Computed values

| compound | space group | case | theory | calculated lowest direct bandgap [eV] |
|---|---|---|---|---|
| NaSnF2Br | P21/m | (010) surface, 8.1 Å film | HSE12s | 4.235 |